Simulation summary

- antifluorite Rb2S (Fm-3m), +1.6% biaxial strain in the (001) plane, other dimensions held: DFT (PBE) average electron effective mass 0.34 m_e
- InGaN2 (R-3m), on the lattice of ScGaN2: optB86b-vdW average electron effective mass 0.29 m_e